Simulation summary

At the r²SCAN level, tetragonal Sr2Pt4BiAs3 (P-4m2) shows a nearest-neighbour bond length d(Pt–As) of 2.43 Å, a nearest-neighbour bond length d(Pt–Bi) of 2.73 Å and a nearest-neighbour bond length d(Sr–Pt) of 3.34 Å. According to r2SCAN+rVV10, BaTi4Te8 (R-3m) has a nearest-neighbour bond length d(Ti–Te) of 2.75 Å and a nearest-neighbour bond length d(Ba–Te) of 3.39 Å. At the r2SCAN+rVV10 level, monoclinic Ba2U3S8 (C2/m) shows a nearest-neighbour bond length d(U–S) of 2.66 Å and a nearest-neighbour bond length d(Ba–S) of 3.08 Å. At the r²SCAN level, trigonal K3TlCr2O8 (P-3m1) shows a nearest-neighbour bond length d(Cr–O) of 1.62 Å, a nearest-neighbour bond length d(K–O) of 2.54 Å and a nearest-neighbour bond length d(Tl–O) of 2.67 Å. According to r²SCAN, trigonal Sc2O (P-3m1) has a nearest-neighbour bond length d(Sc–O) of 2.25 Å. At the r2SCAN+U level, trigonal YCrMoO6 (P-31c) shows a nearest-neighbour bond length d(Mo–O) of 1.92 Å, a nearest-neighbour bond length d(Cr–O) of 1.98 Å and a nearest-neighbour bond length d(Y–O) of 2.29 Å. At the r²SCAN level, orthorhombic CaPd6In6 (Immm) shows a nearest-neighbour bond length d(Pd–In) of 2.76 Å and a nearest-neighbour bond length d(Ca–In) of 3.06 Å. According to r2SCAN+rVV10, triclinic C12H20N14Ni (P-1) has a nearest-neighbour bond length d(N–H) of 1.01 Å, a nearest-neighbour bond length d(C–H) of 1.09 Å, a nearest-neighbour N–N distance of 1.16 Å, a nearest-neighbour bond length d(C–N) of 1.30 Å and a nearest-neighbour bond length d(Ni–N) of 2.05 Å. At the r²SCAN level, Y4Ni11In20 (C2/m) shows a nearest-neighbour Ni–Ni distance of 2.58 Å, a nearest-neighbour bond length d(Ni–In) of 2.61 Å, a nearest-neighbour bond length d(Y–Ni) of 3.11 Å and a nearest-neighbour bond length d(Y–In) of 3.14 Å. According to r²SCAN, orthorhombic Cd2OSe (Cmc2_1) has a nearest-neighbour bond length d(Cd–O) of 2.15 Å and a nearest-neighbour bond length d(Cd–Se) of 2.67 Å. According to r2SCAN+rVV10, orthorhombic Sr2BiInSe5 (Cmc2_1) has a nearest-neighbour bond length d(In–Se) of 2.53 Å, a nearest-neighbour bond length d(Bi–Se) of 2.74 Å and a nearest-neighbour bond length d(Sr–Se) of 3.15 Å. At the r²SCAN level, La2PtCuSi4 (Amm2) shows a nearest-neighbour bond length d(Cu–Si) of 2.38 Å, a nearest-neighbour bond length d(Pt–Si) of 2.42 Å, a nearest-neighbour Si–Si distance of 2.44 Å and a nearest-neighbour bond length d(La–Si) of 3.14 Å.